Simulation summary

Sr4Al2Ti2O11 [I4/mmm] was studied in DFT-r2SCAN, where its calculated VBM–CBM gap equals 2.56 eV.